Crystal  Symmetry  Case  Functional  Remark  Result
gas-phase reaction Al(CH3)F2 → AlF + CH3F  -  -  ωB97M(2)//PBE0-D3(BJ)  not checked against measurements  reaction enthalpy at 298 K 325.5 kJ/mol
HCOOH on the (111) surface of rhodium  -  -  optB88-vdW//rev-vdW-DF2  the same calculation in rev-vdW-DF2 missed its lab check on binding energies; some starts fell apart, so it may be short-lived  adsorption free energy in the harmonic approximation at 200 °C and 10 Pa 0.42 eV; adsorption free energy in the harmonic approximation at 300 °C and 10 Pa 0.67 eV; adsorption free energy in the harmonic approximation at 400 °C and 10 Pa 0.91 eV
aqueous-phase scission of the gallium–arsenic bond in Ga(OH)2(H2O)-AsH2 (a molecular model for GaAs) by the OH⁻ ion  -  3 further explicit waters, etchant at 1 mol/L, an alternative to the lowest path found, hydrolysis  r2SCAN-D4/SMD//B3LYP-D4  this method missed its lab check; the metal has fewer neighbors than in many solids, so may react far more easily than its film; the metal may hold too few waters; ωB97M-V's barriers on metals are below measured ones  largest free energy barrier at 25 °C measured from the reactants or any preceding minimum 107.6 kJ/mol
the gas-phase ion-pair formation e⁻ + Mo(N2) → Mo⁻ + N2⁺ + e⁻  -  -  CCSD(T)//ωB97X-D3(BJ)  not checked against measurements  thermodynamic threshold energy at 0 K 14.84 eV
W interstitial impurity inside a free-standing trigonal-prismatic (2H) WS2 monolayer  -  -  HSE  the same atoms are lower as another defect; such sites, shapes and spins missed their lab check  total magnetic moment (spin only) in charge state +1 1 μB; total magnetic moment (spin only) in charge state 0 0.0 μB; total magnetic moment (spin only) in charge state -1 1 μB
neutral P atom interacting with a neutral Co atom in vacuum  -  lowest electronic state found, positive if the Co end is positive  scalar-relativistic r2SCAN  -  dipole moment at R = 0.5 Å 4.79 D; dipole moment at R = 0.6 Å 4.10 D; dipole moment at R = 0.7 Å 4.03 D; dipole moment at R = 0.8 Å 4.38 D; dipole moment at R = 0.9 Å 3.20 D; dipole moment at R = 1 Å 2.37 D
Ta-doped 2H-MoSe2 (P63/mmc) with 4.17% of Mo sites substituted (6.7×10²⁰ cm⁻³)  -  bulk layered crystal, periodic array of neutral dopants, at the undoped r2SCAN+rVV10 lattice, no spin-orbit coupling  r2SCAN on r2SCAN+rVV10 geometries  not checked against measurements  free holes per dopant 1
a-InGaZnO4 (6.9 OH/nm²)  -  intact adsorbed AlMe3, coverage 0.86 per nm²  r2SCAN on r2SCAN+rVV10 geometries  one small patch, and a learned potential made the glass; the surface is metastable, as it has a lower form; at best metastable, as a reacted form is lower  ΔVL on adsorption with respect to the adsorbate-free substrate 0.57 eV
amorphous Al2O3 with 7.2 OH per nm²  -  Cl atom (no bond to the surface; accepting 2 H bonds from O) of reacted Si(nPr)Cl3 (split into C3H7Cl2Si (on O) and Cl (with no bond to the surface)), coverage 0.90 per nm²  r2SCAN+rVV10  one small patch, and a learned potential made the glass; the surface is metastable, as it has a lower form; other products may be lower  shortest H···acceptor distance among hydrogen bonds accepted from O 1.80 Å; vertical distance above the highest heavy atom of the adsorbate-free surface 0.4 Å
a-HfO2 (6.7 OH/nm²)  -  reaction O-H* + HfCp(NMe2)3 → O-Hf(C5H5)(NMe2)2* + HNMe2 (HfCp(NMe2)3 = (cyclopentadienyl)tris(dimethylamido)hafnium) at a full inhibitor layer of butylamine (bound by BuNH2 + OH* → C4H10N* + H2O; 4.2 per nm²), less one molecule per cell,, 1.19 nm² cell  HSE06-D3(BJ)//r2SCAN+rVV10  not checked against measurements; a surface atom is drawn up, over an unknown barrier; one patch of a glass that a learned potential made; the top may be a constrained point on the way into the layer  TS energy relative to separated reactants 0.60 eV; ΔE‡ shift of the TS level by the inhibitor (inhibited − uninhibited, best site on each) 2.35 eV
α-quartz silicon dioxide  No. 154  phosphorus-fluorine pair (P_Si–F_i), charge +1, spin 1/2, about C1 symmetry, nucleus: O with 2 Si at 1.60 to 1.63 Å, 2.41 Å from the atom with the most spin  HSE  HSE06, which gave the structure, may spread the hole too far  smallest-magnitude principal value of the ¹⁷O hyperfine tensor -2.16 MHz; intermediate-magnitude principal value of the ¹⁷O hyperfine tensor -2.59 MHz; principal component of A(¹⁷O) with the largest absolute value -11.4 MHz; core correction A_1c to the ¹⁷O Fermi-contact hyperfine coupling 2.04 MHz
clean Si(001)-(2×1) surface  -  band of the antisymmetric Si-H stretch of SiH3 bonded to Sn (one mode per cell) at the reacting site after the step SiH4(g) → SiH3* + H* (at the two atoms of one dimer (bare Si and bare Sn)), 2.4 nm² cell  rev-vdW-DF2  the product may have lower forms  mean internuclear distance r of the bonds taking part in the stretch 1.494 Å